MgAlO5P (P21/c, #14), temp. 300 K by r²SCAN → phonon frequency below which 50% of the heat is carried 74 cm^-1, phonon frequency below which 90% of the heat is carried 192 cm^-1
BeZn3O4 (I-42m, #121) by HSE06 → optical dielectric constant 3.58, refractive index 1.89, birefringence Δn 0.000, optical reflectivity at photon energies below Eg 0.095, optical polarizability 9.09 Å³ per formula unit
BeCdS2 (Pmc21, #26) by r²SCAN → max. phonon frequency 610 cm^-1, highest LO phonon frequency at Γ 610 cm^-1, mean vibrational frequency 272 cm^-1, Debye temperature θD from the average phonon frequency 522 K, maximum phonon gap 47 cm^-1, energy of zero-point lattice vibrations 50.6 meV/atom
Bi2ZnSr (I4/mmm, #139) by PBEsol with spin–orbit coupling → superconducting gap Δ 0.018 meV, London penetration length 130 nm, coherence length 2900 nm, γ (with electron-phonon mass enhancement) 3.5 mJ/(K² mol of formula units), spin-summed density of states at the Fermi energy 0.26 per eV per atom, intraband plasma frequency Ωp 1.7 eV
In2TeSe2 (C2/m, #12), hole transport by r2SCAN with spin–orbit coupling (remark: The undoped crystal's own electrons and holes change the coefficient by 10 μV/K or more up to 10¹⁸ per cm³ at 600 K and up to 10¹⁹ at 900 K, and the second set's often at heavier doping and lower temperature too. Those values, of which some even have their sign reversed, hang on the gap, and on giving electrons and holes the same relaxation time. r2SCAN usually makes a gap too narrow. HSE06 gives these bands a gap of 0.91 eV) → (PF/τ)_max (300 K) 9.9 ×10¹⁰ W/(m K² s), (PF/τ)_max (600 K) 15 ×10¹⁰ W/(m K² s), (PF/τ)_max (900 K) 18 ×10¹⁰ W/(m K² s)
silver cyanide (AgCN) (R3m, #160) by r2SCAN and r2SCAN+rVV10 → optical dielectric constant 3.61, ionic permittivity 2.48, refractive index 1.90, birefringence Δn 0.370, optical reflectivity at photon energies below Eg 0.096, optical polarizability 5.57 Å³ per formula unit [experiment: refractive index 1.94 (trigonal, at 589 nm, along c)]
strontium dialuminate (SrAl4O7) (Pmn21, #31), temp. 300 K by r²SCAN → median vg of heat-carrying phonons along the κ_max direction 1.9 km s⁻¹, median τph (heat carriers, highest-κ direction) 1.2 ps
AlBiAg2S4 (Pmn21, #31), temp. 300 K by r²SCAN → phonon frequency below which 50% of the heat is carried 23 cm^-1, phonon frequency below which 90% of the heat is carried 166 cm^-1
triclinic nickel metavanadate by r2SCAN+U → Ni RMS displacement per axis at 0 K 0.040 Å, V RMS displacement per axis at 0 K 0.037 Å, O RMS displacement per axis at 0 K 0.057 Å
Ni7Zr2 (C2/m, #12) by r²SCAN → high-energy cut-off of the phonon spectrum 48 meV
CaMg2P2 (P-3m1) by r²SCAN (remark: without LO-TO splitting) → highest optical phonon frequency at Γ 329 cm^-1
Ta6Sr3Si4O26 (P-62m, #189) by r²SCAN → peak center of the strongest Raman line 71 cm^-1, percentage contribution of the strongest mode to the total integrated Raman intensity 11, Raman efficiency dS/dΩ of the most intense line 40 ×10⁻⁹ per cm per sr, Raman scattering efficiency dS/dΩ summed over all modes 360 ×10⁻⁹ per cm per sr, mean optical dielectric constant 3.77
Ga2GeSe (I-42d, #122) by r2SCAN with spin–orbit coupling (remark: The undoped crystal's own electrons and holes change the coefficient by 10 μV/K or more up to 10¹⁸ per cm³ at 900 K, and the second set's often at heavier doping and lower temperature too. Those values hang on the gap, and on giving electrons and holes the same relaxation time. r2SCAN usually makes a gap too narrow. HSE06 gives these bands a gap of 1.14 eV) → S_undoped(600 K) with DOS scattering -582 μV K⁻¹, S_undoped(900 K) with DOS scattering -367 μV K⁻¹
SrPdTeO6 (P312) by r²SCAN → mean on-site force constant Φii of Sr 99 N/m, mean on-site force constant Φii of Pd 630 N/m, mean on-site force constant Φii of Te 695 N/m, mean on-site force constant Φii of O 235 N/m
NaBaIrH6 (F-43m) by r²SCAN (remark: signs depend on the cell's orientation) → r41^ion 1.49 pm/V
RhMnSe2 (Pmm2, #25) by r2SCAN+rVV10 (remark: without LO-TO splitting) → highest optical phonon frequency at Γ 262 cm^-1